Calculated properties

crystal, system, method, remark, isotropic hyperfine parameter a for ²⁷Al [MHz], ²⁷Al dipolar hyperfine coupling b (A_∥ = a_iso + 2b) [MHz]
w-aluminium nitride, "(Ti_Al + O_N) complex, charge +1, spin 1/2, about Cs symmetry, nucleus: Al with 4 N at 1.89 to 1.90 Å, 3.18 Å from the atom with the most spin, mean of 2 alike", DFT-HSE06, the isotropic part lacks core polarization, 3.68, 0.66
sapphire (aluminum(III) oxide), "(Cu_i + Ga_Al) complex, charge 0, spin 1/2, about C3 symmetry, nucleus: Al with 6 O at 1.87 to 1.95 Å and 1 Cu at 2.28 Å, 4.37 Å from the atom with the most spin", r²SCAN on HSE06 geometries, this charge is never the stable one; the isotropic part lacks core polarization, 5.92, 0.85